Calculated properties

Task: estimate the DFT-HSE06 result for the (100) surface of orthorhombic Hg2CdSeTe2 [Imm2] (9.0 Å thin film).
Answer: electron affinity χ 4.26 eV

Task: estimate the GAM result for the (010) surface of Y3Sc2InN6 [Cmmm] (14.2 Å film).
Answer: electron affinity χ 3.10 eV

Task: estimate the DFT-HSE06 result for the (100) surface of tetragonal VY2AsO8 [I-4m2] (10.6 Å thin film).
Answer: electron affinity χ 3.64 eV

Task: estimate the HSE06+D3 result for a freestanding sheet of rhombohedral PtS2 [R-3m] (3 ML).
Answer: electron affinity χ 4.50 eV

Q: What does MS0 give for a freestanding sheet of monoclinic AuI [C2/m] (4 ML)?
A: The electron affinity χ is 3.53 eV.

Q: What does DFT (LDA) give for the (010) surface of monoclinic Sc3NO3 [P2_1/m] (7.8 Å thin film)?
A: The electron affinity χ is 3.46 eV.

Q: What does AM05 give for the (100) surface of tetragonal Ag2NaCl3 [I4/mmm] (9.7 Å thin film)?
A: The electron affinity χ is 3.38 eV.

Task: estimate the r2SCAN+rVV10 result for the (100) surface of In2GaP2Sb [I-4m2] (10.5 Å film).
Answer: electron affinity χ 4.13 eV

Q: What does DFT-HSE06 give for the (100) surface of orthorhombic Mg3S2Se [Immm] (5.6 Å thin film)?
A: The electron affinity χ is 3.76 eV.

Task: estimate the DFT-r2SCAN result for the (010) surface of monoclinic KGeF2Cl [P2_1/m] (11.7 Å thin film).
Answer: electron affinity χ 2.29 eV

Task: estimate the r2SCAN+SOC result for the (11-20) surface of Li2CaAg2P2 [R-3m] (10.6 Å film).
Answer: electron affinity χ 3.89 eV

Q: What does HSEsol give for the (111) surface of cubic PdRb2I6 [Fm-3m] (19.1 Å thin film)?
A: The electron affinity χ is 5.41 eV.